First-principles data

| Crystal | Space group | Method | Remark | Hole eff. mass (directional harmonic avg.) [m_e] |
|---|---|---|---|---|
| cubic SrSn3Te4 | Pm-3m | PBE | doubtful: the gap is so narrow that the bands may be inverted | 0.059 |